Simulation summary

With HSE06, we obtain for Lu on Cu's site in SrLuCuS3 in Cmcm (remark: further charges may be stable) an ε(2+/+) − Ev of 2.12 eV, an Ec − ε(2+/+) of 0.15 eV, an ε(+/0) − Ev of 2.23 eV and an Ec − ε(+/0) of 0.04 eV.